Simulation summary

compound  space group  theory  ⟨d_NN⟩ (Mo site, 6-fold coordination) [Å]
MoPt2Se4Te2  No. 12  rVV10  2.677